DFT results

crystal; space group; theory; result
NdRe2Si2; Imma; PBEsol, quasi-harmonic to first order; "average linear thermal expansion coefficient from 300 to 1000 K calculated with PBEsol 6.9 10⁻⁶/K; orientationally averaged linear TEC α at room temperature (GGA-PBEsol) 6.4 10⁻⁶/K; Grüneisen γ (PBEsol, 300 K) 1.34"
La3Th5P8; No. 166; PBEsol, quasi-harmonic to first order; "average linear thermal expansion coefficient from 300 to 1000 K calculated with PBEsol 7.7 10⁻⁶/K; orientationally averaged linear TEC α at room temperature (GGA-PBEsol) 7.2 10⁻⁶/K; Grüneisen γ (PBEsol, 300 K) 1.43; (∂P/∂T)_V at room temperature from PBEsol 2.22 MPa/K"
Pr2PbN; P63/mmc; PBEsol, quasi-harmonic to first order; "average linear thermal expansion coefficient from 300 to 1000 K calculated with PBEsol 10.5 10⁻⁶/K; orientationally averaged linear TEC α at room temperature (GGA-PBEsol) 10.0 10⁻⁶/K; Grüneisen γ (PBEsol, 300 K) 1.47"
filled skutterudite BaRu4Sb12; -; PBEsol, quasi-harmonic to first order; "average linear thermal expansion coefficient from 300 to 1000 K calculated with PBEsol 9.3 10⁻⁶/K; orientationally averaged linear TEC α at room temperature (GGA-PBEsol) 8.8 10⁻⁶/K; Grüneisen γ (PBEsol, 300 K) 1.57; (∂P/∂T)_V at room temperature from PBEsol 2.67 MPa/K"
YOs4P12; No. 204; PBEsol, quasi-harmonic to first order; "average linear thermal expansion coefficient from 300 to 1000 K calculated with PBEsol 8.1 10⁻⁶/K; orientationally averaged linear TEC α at room temperature (GGA-PBEsol) 7.2 10⁻⁶/K; Grüneisen γ (PBEsol, 300 K) 1.74; (∂P/∂T)_V at room temperature from PBEsol 4.00 MPa/K"
cubic antiperovskite copper palladium nitride; -; PBEsol, quasi-harmonic to first order; "average linear thermal expansion coefficient from 300 to 1000 K calculated with PBEsol 12.0 10⁻⁶/K; orientationally averaged linear TEC α at room temperature (GGA-PBEsol) 10.8 10⁻⁶/K; Grüneisen γ (PBEsol, 300 K) 1.87"
Cu3Ge4As7; No. 5; PBEsol, quasi-harmonic to first order; "average linear thermal expansion coefficient from 300 to 1000 K calculated with PBEsol 7.0 10⁻⁶/K; orientationally averaged linear TEC α at room temperature (GGA-PBEsol) 6.3 10⁻⁶/K; Grüneisen γ (PBEsol, 300 K) 0.76; (∂P/∂T)_V at room temperature from PBEsol 1.39 MPa/K"
LaPd2Ga2; No. 129; PBEsol, quasi-harmonic to first order; "average linear thermal expansion coefficient from 300 to 1000 K calculated with PBEsol 12.9 10⁻⁶/K; orientationally averaged linear TEC α at room temperature (GGA-PBEsol) 12.5 10⁻⁶/K; Grüneisen γ (PBEsol, 300 K) 1.91"
HoIn3; Pm-3m; PBEsol, quasi-harmonic to first order; "average linear thermal expansion coefficient from 300 to 1000 K calculated with PBEsol 18.0 10⁻⁶/K; orientationally averaged linear TEC α at room temperature (GGA-PBEsol) 17.7 10⁻⁶/K; Grüneisen γ (PBEsol, 300 K) 1.92; (∂P/∂T)_V at room temperature from PBEsol 3.35 MPa/K"
GdCo4B4; No. 137; PBEsol, quasi-harmonic to first order; "average linear thermal expansion coefficient from 300 to 1000 K calculated with PBEsol 7.8 10⁻⁶/K; orientationally averaged linear TEC α at room temperature (GGA-PBEsol) 6.3 10⁻⁶/K; Grüneisen γ (PBEsol, 300 K) 1.33; (∂P/∂T)_V at room temperature from PBEsol 4.60 MPa/K"